Computed values

Task: estimate the r2SCAN+rVV10 result for one Bi adatom on defective free-standing monolayer 1T-PtSe2 (one Pt vacancy) (remark: this method missed its lab check).
Answer: energy relative to the free atom (at the transition state for passing through) -0.37 eV, energy relative to bulk Bi (at the transition state for passing through) 2.18 eV and energy relative to an adatom on the pristine sheet (at the transition state for passing through) 0.41 eV

Task: estimate the r2SCAN+rVV10//rev-vdW-DF2 result for HCO* → CH* + O* on Si-precovered Co/Si-terminated CoSi(100) (13.7 Si/nm²) (slab area 1.17 × 10⁻¹⁴ cm² per cell) (remark: not checked against measurements; the surface itself rearranges; the slab's lower magnetic state isn't used).
Answer: reaction energy (each species adsorbed separately) -1.40 eV

Q: What does RPBE on rescaled r2SCAN geometries give for the substitutional Ti-P pair (both on Cu sites) in copper [Fm-3m] (supercell of 108 sites, pair distance 2.52 Å, ideal sites 2.53 Å apart, 4 shared host neighbours) (remark: the same calculation in r2SCAN missed its lab check on indium's pairs in Cu and Ag)?
A: The binding energy (positive if they attract) is 0.320 eV.

Task: estimate the PBE0-D3(BJ)//ωB97X-D3(BJ) result for the gas-phase dissociative electron attachment e⁻ + RuOF3 → RuOF2⁻ + F (remark: not checked against measurements).
Answer: thermochemical threshold energy at 0 K 0.50 eV

Q: What does PBEsol give for C14 HfAl2 (DFT-r2SCAN optimised crystal structure)?
A: The product ρλ of resistivity and mean free path (constant mean free path, along a) is 36.0 ×10⁻¹⁶ Ω m², the product ρλ of resistivity and mean free path (constant mean free path, along c) is 39.4 ×10⁻¹⁶ Ω m² and the product ρλ of resistivity and mean free path (constant mean free path, from the conductivity's mean over directions) is 37.0 ×10⁻¹⁶ Ω m².

Task: estimate the HSE06 on r2SCAN+rVV10 geometries result for polar orthorhombic (Pca21) HfO2 with Zr on 50% of the cation sites, with the dopants filling adjacent cation planes in turn, normal to the polar phase's b axis (stress-free, Hf16Zr16O64 cell, uniform polarization reversal with the polar and spacer layers swapping roles) (remark: another path to the same state is lower).
Answer: calculated band gap (at the transition state) 6.39 eV

Q: What does r2SCAN give for a Ga atom (bonded to 5 O; 2.89 Å from the defect) at interstitial H (charge +1; as a hydroxyl; nearest metals Ga at 2.4 Å, Zn at 2.4 Å, Zn at 2.5 Å, Zn at 2.8 Å and Ga at 2.9 Å) in amorphous InGaZnO4 (remark: not checked against measurements; a learned potential made the glass; without the cell's charged background, about 0.2 eV higher per unit of positive charge; with the core hole its sign may differ)?
A: The initial-state Ga 1s binding-energy shift (relative to its element's mean in the defect-free film) is -0.51 eV and the initial-state Ga 1s binding-energy shift (relative to the same atom without the defect) is 0.03 eV.

Q: What does PW6B95-D3(BJ)//ωB97X-D3(BJ) give for the gas-phase reaction HfI4 + cyclo[OSiH2OSiH2OSiH2OSiH2] → Hf(OSiH2OSiH2OSiH2OSiH2I)I3 (second reactant: a molecular model of a siloxane ring of four Si; surface modeled: silica) (remark: not checked against measurements; the new group bends back onto the metal, which a surface may not allow; the bond is only partly broken in the product)?
A: The reaction enthalpy at 298 K is -14.5 kJ/mol.

Task: estimate the harmonic transition-state theory on rev-vdW-DF2 result for O3* dissociation to O2* and O* on the PhEt-covered Ru(0001) surface (1.3 PhEt/nm²) (1.59 nm² cell, PhEt: ethylbenzene) (remark: this method missed its lab check on clean surfaces' barriers; an adsorbed state may be short-lived; no saddle, as the path falls straight to the products; may be too fast, as any rise to the separated fragments isn't counted; a reactant or product has no intact minimum).
Answer: log10 of the backward rate constant in s⁻¹ (300 °C, per site at unit coverages) -13.8

Q: What does r2SCAN+rVV10 give for the reaction (O)2Sn(NMe2)2* + H2O → (O)2Sn(NMe2)(OH)* + HNMe2 (co-reactant's ligand exchange; following O-H* + Sn(NMe2)4 → O-Sn(NMe2)3* + HNMe2 and then O-H* + O-Sn(NMe2)3* → (O)2Sn(NMe2)2* + HNMe2; the grafted Sn is bonded to two O of the surface) on hydroxylated rutile SnO2(110), with 4.7 terminal OH and 4.7 bridging OH per nm² (1.29 nm² cell) (remark: sensitive to the slab's thickness; the starting fragment isn't quite the equation's)?
A: The length of the new Sn-O bond in the product is 1.95 Å.

Task: estimate the r2SCAN+rVV10 result for a Cl atom (bonded to Mo; one of 2 alike) of intact adsorbed MoO2Cl2 on F-terminated Si(100)-(2×1) (one F per dimer atom) (adsorbed at an areal density of 0.85/nm²) (remark: a bond of the surface opens).
Answer: bond length Cl-Mo 2.26 Å and height above the adsorbate-free surface's top heavy atom 1.6 Å

Q: What does PBEsol give for Ti at the coincidence interface of Ir(111) with β-Si3N4(0001) (one solute atom per 1.60 nm², matched at 25:3 surface cells, rotated by 30°, Si3N4 strained by 3.2% and 3.2%) (remark: the same calculation in r2SCAN missed its lab check; an idealized interface, with no sites tried inside the Si3N4; includes a transfer of charge that parted faces wouldn't have)?
A: The Rice-Wang change in the work of separation per solute atom (negative if embrittling) (solute on the Si3N4 fracture surface) is 2.18 eV.

Task: estimate the RPBE result for a rhodium adatom on tantalum (110) (remark: the same calculation in r2SCAN+rVV10 missed its lab check on barriers).
Answer: hopping diffusion barrier in the easiest direction 0.592 eV

Q: What does HSE06 band edges on the r2SCAN+rVV10 line-up give for a shorted capacitor of wurtzite AlN (0001) between Pt(111) electrodes (10 cation planes thick, fcc Pt strained to fit the film, abrupt single-domain model) (remark: this method missed its lab check; an electrode reconstructed)?
A: The electron barrier (interface that the polarization points away from) is 3.57 eV, the electron barrier (interface that the polarization points toward) is 3.61 eV, the hole barrier (interface that the polarization points away from) is 2.11 eV and the hole barrier (interface that the polarization points toward) is 2.07 eV.

Q: What does r2SCAN with spin–orbit coupling give for CaCu2Sn2 [C2/m] (crystal structure from r²SCAN, cell edges b, c, a in order of increasing length)?
A: The mean Fermi velocity is 8.32 ×10⁵ m/s.

Q: What does transition-state theory on r2SCAN+rVV10 give for the reaction Si-Si + HF → Si-F + H-Si of one molecule with one Si-Si bond in hydrogenated amorphous silicon-carbon alloy (a-SiC:H) with 42 at.% H (model composition Si40C44H60) (at one 2.49 Å bond picked for a low product, with the attacked Si bonded to 1 H, 2 C and 1 Si, and the leaving Si to 3 C and 1 Si at angles of 98°, 107° and 135° to the bond) (remark: not checked against measurements; the glass is a bond-switching model; may be several orders of magnitude too high; no tunnelling or back reaction)?
A: The log10 of the rate constant in s⁻¹ (once the molecule is beside the bond, 25 °C) is -19.6 and the log10 of the rate per bond in s⁻¹ (in equilibrium with the gas at 1 bar, 25 °C) is -20.6.

Q: What does binary-encounter-Bethe (BEB) theory on Hartree-Fock orbitals with an ωB97M-V threshold give for gaseous Si(iPr)3 (name: triisopropylsilicon) (remark: not checked against measurements)?
A: The electron-impact ionization rate coefficient (Maxwellian electrons, kT = 2 eV) is 1.1e-15 m³/s, the electron-impact ionization rate coefficient (Maxwellian electrons, kT = 3 eV) is 6.5e-15 m³/s, the electron-impact ionization rate coefficient (Maxwellian electrons, kT = 5 eV) is 3.8e-14 m³/s and the electron-impact ionization rate coefficient (Maxwellian electrons, kT = 10 eV) is 1.9e-13 m³/s.

Task: estimate the r2SCAN result for a nitrogen-site vacancy (V_{N}) in gallium mononitride (N↑ − N↓ equivalent to 0 μB at q = +3 and 1 μB at q = +2) (remark: one charge is never the lowest (negative U); one charge would lose its carrier to a band; such values missed their lab check).
Answer: emission width at 0 K (electron capture at charge +3) 0.40 eV

Q: What does r2SCAN with spin–orbit coupling give for LuPtSi [Pnma] (DFT-r2SCAN optimised structure, b_0 < a_0 < c_0)?
A: The product ρλ of resistivity and mean free path (constant mean free path, along a) is 29.1 ×10⁻¹⁶ Ω m², the product ρλ of resistivity and mean free path (constant mean free path, along b) is 10.3 ×10⁻¹⁶ Ω m², the product ρλ of resistivity and mean free path (constant mean free path, along c) is 29.7 ×10⁻¹⁶ Ω m² and the product ρλ of resistivity and mean free path (constant mean free path, from the conductivity's mean over directions) is 18.2 ×10⁻¹⁶ Ω m².

Task: estimate the r2SCAN with HSE06 band edges result for a lithium-for-cadmium substitution (Li_{Cd}) in zinc-blende cadmium monosulfide (under the most favourable growth conditions for the dopant, Δμ_Li = -2.27 eV and Δμ_Cd = -1.61 eV relative to the elemental phases) (remark: not checked against measurements).
Answer: formation energy with Fermi level at valence band top (charge +1) 0.94 eV, formation energy with Fermi level at valence band top (charge -1) 1.56 eV and formation energy with Fermi level in mid gap 0.51 eV

Task: estimate the transition-state theory on r2SCAN+rVV10 result for MoO2Cl2 adsorbed on a full inhibitor layer of acetic acid (bound by AcOH + OH* → C2H3O2* + H2O; 4.1 per nm²), less one molecule per cell, on non-crystalline TiO2 with 4.1 surface OH groups per square nanometer (supercell area 1.46 nm², p_gas = 10 Pa) (remark: not checked against measurements; one patch of a glass that a learned potential made; with estimated vibrations).
Answer: log10 of the equilibrium fractional coverage by the intact molecule, ignoring reactions (400 °C) -6.3

Task: estimate the HISS result for V_O near the interface of orthorhombic Hf0.5Zr0.5O2 with its (100) face on amorphous SiO2 (5.0 Å into the amorphous SiO2 from interface 1, total charge 0, reaction: Si-Si + H2 → Si-H + H-Si) (remark: one path at one site in one model; may include a change elsewhere in the stack; not checked against measurements).
Answer: forward barrier 2.23 eV, reverse barrier 3.03 eV and reaction energy (final less initial state) -0.79 eV

Q: What does B2GP-PLYP-D3(BJ)//ωB97X-D3(BJ) give for the gas-phase dissociative electron attachment e⁻ + BH2(OiPr) → BH(OiPr) + H⁻ (remark: not checked against measurements)?
A: The thermochemical threshold energy at 0 K is 3.84 eV.

Task: estimate the rev-vdW-DF2 result for the reaction BF* + H* → HF* + B* on Mo(111) (remark: not checked against measurements).
Answer: reaction energy (each species adsorbed separately) 1.39 eV